AlN, N self-interstitial adjacent to B at the Al position, charge 0, spin 1/2, about Cs symmetry, nucleus: N with 1 N at 1.36 Å and 3 Al at 1.88 to 1.94 Å, 1.36 Å from the atom with the most spin
functional: DD-PBE0 on HSE06 geometries
a<sub>iso</sub>(¹⁴N): 4.76 MHz
¹⁴N anisotropic hyperfine constant b (A∥ = a + 2b): 13.5 MHz
¹⁴N nuclear quadrupole coupling constant: -3.57 MHz
site spin magnetisation (Voronoi-cell integration): 0.242 electrons

h-BN (P63/mmc), N on B's site next to interstitial H, at the measured lattice, charge -2, spin 1/2, about C1 symmetry, nucleus: N with 1 N at 1.35 Å and 2 B at 1.44 to 1.51 Å, 1.35 Å from the atom with the most spin
functional: HSE
a<sub>iso</sub>(¹⁴N): 44.1 MHz
¹⁴N anisotropic hyperfine constant b (A∥ = a + 2b): 20.7 MHz
¹⁴N nuclear quadrupole coupling constant: 3.57 MHz
asymmetry parameter of the electric-field-gradient (EFG) tensor: 0.22
site spin magnetisation (Voronoi-cell integration): 0.345 electrons
atomic s spin population ρ<sub>s</sub> (PAW sphere): 0.019 electrons